Simulation summary

Crystal & System & Method & Remark & C_Q(⁷¹Ga) [MHz] \\
\hline
InGaZnO4 in the amorphous phase & Ga atom (bonded to 4 O; 3.34 Å from the defect) at an O vacancy holding one H (charge +1; as H on metal; the missing O was bonded to 1 In, 1 Ga and 2 Zn; nearest metals Ga at 1.9 Å, Zn at 2.3 Å, Zn at 2.4 Å, In at 2.5 Å and Zn at 3.2 Å) & LAK on r2SCAN geometries & such values missed their lab check; a learned potential made the glass & 6.8 \\